DFT results

A surface Ta atom (bonded to 5 N, and to Cl and Mo of the adsorbate; 0.4 Å below the adsorbate-free surface's top heavy atom; one of 2 alike) beside intact adsorbed MoCl5 on structurally distorted (100)-oriented cubic TaN with a bare surface (at a coverage of 0.65/nm²) was studied in PBEsol ΔSCF on r²SCAN+rVV10 geometries (remark: its lab check passed, but had no case like this; the thin slab distorts; the surface is metastable, as it has a lower form; may be in another magnetic state; the slab is probably too thin, so it may be 0.4 eV off), where its tantalum 4f7/2 core-electron binding energy shift (ΔCEBE) from the same level in the substrate equals 0.03 eV.